First-principles data

diplatinum silicide (Pt2Si) [I4/mmm, no. 139], under +1.8% shear between [110] and [001] by MACE-MPA-0 (machine-learned potential) (remark: doubtful) => strain energy Es 0.818 meV per atom, shearing stress (τ) 0.930 GPa